Computed values

When CF2(ads) → CF(ads) + F(ads) on the Rh(100) surface is calculated with rev-vdW-DF2, the F–C distance in the transition state, breaking bond is 1.73 angstrom, the magnitude of the imaginary vibrational wavenumber at the saddle point, slab kept rigid is 306 1/cm, the net adsorbate charge at the transition state from Bader analysis is -0.53 e and the zero-point energy contribution to the forward activation barrier is -0.04 eV.